First-principles data

| crystal | symmetry | system | functional | remark | result |
|---|---|---|---|---|---|
| TaMoN2 | P-3m1 | - | DFT (PBE) | - | formation energy -0.7 eV per atom |
| Ta-Ag compound Ta₂Ag | P-3m1 | - | DFT (LDA) | - | formation energy 0.3 eV per atom |
| ordered Cd₀.₅Zn₀.₅Te | R3m | - | HSE06@PBE | - | theoretical smallest direct gap 1.335 eV |
| NaAlTe₂ (sodium aluminum telluride) | I4/mcm | (001) biaxial strain, ε = -1.5% | WC | doubtful | hole mass (harmonic mean over directions) 0.462 m_e |